CaMoSbO6 (C2/c); r2SCAN+U; Ca-projected mean phonon frequency 188 cm⁻¹; Mo-projected mean phonon frequency 248 cm⁻¹; Sb-projected mean phonon frequency 224 cm⁻¹; O-projected mean phonon frequency 447 cm⁻¹
monoclinic YBiTe₃ (P2₁/m); r2SCAN+rVV10; Y-projected mean phonon frequency 128 cm⁻¹; Bi-projected mean phonon frequency 71 cm⁻¹; Te-projected mean phonon frequency 94 cm⁻¹
tetragonal Ag₂HgI₄ (I-4); r2SCAN+rVV10; Ag-projected mean phonon frequency 68 cm⁻¹; Hg-projected mean phonon frequency 59 cm⁻¹; I-projected mean phonon frequency 82 cm⁻¹
orthorhombic Ca₂GaRhO₅ (Cmc2₁); r2SCAN meta-GGA; Ca-projected mean phonon frequency 224 cm⁻¹; Ga-projected mean phonon frequency 238 cm⁻¹; Rh-projected mean phonon frequency 244 cm⁻¹; O-projected mean phonon frequency 437 cm⁻¹
Ba3SrBiO6 (R-3); r2SCAN meta-GGA; Ba-projected mean phonon frequency 97 cm⁻¹; Sr-projected mean phonon frequency 150 cm⁻¹; Bi-projected mean phonon frequency 132 cm⁻¹; O-projected mean phonon frequency 293 cm⁻¹
CuAlCr4Te8 (F-43m); r2SCAN+rVV10; Cu-projected mean phonon frequency 123 cm⁻¹; Al-projected mean phonon frequency 275 cm⁻¹; Cr-projected mean phonon frequency 208 cm⁻¹; Te-projected mean phonon frequency 116 cm⁻¹
CaMg2WN4 (Pmn21); r2SCAN meta-GGA; Ca-projected mean phonon frequency 225 cm⁻¹; Mg-projected mean phonon frequency 314 cm⁻¹; W-projected mean phonon frequency 200 cm⁻¹; N-projected mean phonon frequency 536 cm⁻¹
triclinic Ta₆S (P-1); r2SCAN meta-GGA; Ta-projected mean phonon frequency 133 cm⁻¹; S-projected mean phonon frequency 329 cm⁻¹
Ca4MgSi2N6 (Fddd); r2SCAN meta-GGA; Ca-projected mean phonon frequency 208 cm⁻¹; Mg-projected mean phonon frequency 307 cm⁻¹; Si-projected mean phonon frequency 522 cm⁻¹; N-projected mean phonon frequency 508 cm⁻¹
monoclinic Ba₂(O₂)F₂ (C2/m); r2SCAN meta-GGA; Ba-projected mean phonon frequency 108 cm⁻¹; O-projected mean phonon frequency 324 cm⁻¹; F-projected mean phonon frequency 208 cm⁻¹
trigonal AlSiP (P3m1); r2SCAN meta-GGA; Al-projected mean phonon frequency 309 cm⁻¹; Si-projected mean phonon frequency 331 cm⁻¹; P-projected mean phonon frequency 307 cm⁻¹
cubic Sc₃GaC (Pm-3m); r2SCAN meta-GGA; Sc-projected mean phonon frequency 216 cm⁻¹; Ga-projected mean phonon frequency 123 cm⁻¹; C-projected mean phonon frequency 525 cm⁻¹
double perovskite Sr₂HoNbO₆; r2SCAN meta-GGA; Sr-projected mean phonon frequency 129 cm⁻¹; Ho-projected mean phonon frequency 147 cm⁻¹; Nb-projected mean phonon frequency 252 cm⁻¹; O-projected mean phonon frequency 385 cm⁻¹
tetragonal ordered In₀.₅Al₀.₅P (P-4m2); r2SCAN meta-GGA; In-projected mean phonon frequency 125 cm⁻¹; Al-projected mean phonon frequency 299 cm⁻¹; P-projected mean phonon frequency 298 cm⁻¹
Sr2InGaO5 (Cmc21); r2SCAN meta-GGA; Sr-projected mean phonon frequency 150 cm⁻¹; In-projected mean phonon frequency 170 cm⁻¹; Ga-projected mean phonon frequency 242 cm⁻¹; O-projected mean phonon frequency 395 cm⁻¹
monoclinic K₄Fe₂O₅ (P2₁/c); r2SCAN+U; K-projected mean phonon frequency 140 cm⁻¹; Fe-projected mean phonon frequency 272 cm⁻¹; O-projected mean phonon frequency 364 cm⁻¹
cubic Zr₃In (Pm-3m); r2SCAN meta-GGA; Zr-projected mean phonon frequency 140 cm⁻¹; In-projected mean phonon frequency 127 cm⁻¹
monoclinic RbIn₃S₅ (P2/m); r2SCAN+rVV10; Rb-projected mean phonon frequency 63 cm⁻¹; In-projected mean phonon frequency 120 cm⁻¹; S-projected mean phonon frequency 229 cm⁻¹
orthorhombic LaV₃O₉ (C222₁); r2SCAN meta-GGA; La-projected mean phonon frequency 117 cm⁻¹; V-projected mean phonon frequency 406 cm⁻¹; O-projected mean phonon frequency 415 cm⁻¹
Cu2MnSnTe3S (Cm); r2SCAN+rVV10; Cu-projected mean phonon frequency 120 cm⁻¹; Mn-projected mean phonon frequency 154 cm⁻¹; Sn-projected mean phonon frequency 129 cm⁻¹; Te-projected mean phonon frequency 112 cm⁻¹; S-projected mean phonon frequency 251 cm⁻¹
monoclinic RuPSe (P2₁/c); r2SCAN meta-GGA; Ru-projected mean phonon frequency 220 cm⁻¹; P-projected mean phonon frequency 325 cm⁻¹; Se-projected mean phonon frequency 215 cm⁻¹
PbTeO3 (P41); r2SCAN meta-GGA; Pb-projected mean phonon frequency 76 cm⁻¹; Te-projected mean phonon frequency 180 cm⁻¹; O-projected mean phonon frequency 372 cm⁻¹
monoclinic AgCuPtO₄ (C2/m); r2SCAN meta-GGA; average phonon frequency 340 cm⁻¹; Debye characteristic temperature from the first moment of the phonon spectrum 653 K; widest phononic band gap 0 cm⁻¹; E_ZPE 63.3 meV atom⁻¹; specific heat capacity at constant volume cV (T = 298 K) 0.315 J g⁻¹ K⁻¹
rhombohedral ZrP₂Se₆ (R3); r2SCAN+rVV10; Zr-projected mean phonon frequency 165 cm⁻¹; P-projected mean phonon frequency 377 cm⁻¹; Se-projected mean phonon frequency 137 cm⁻¹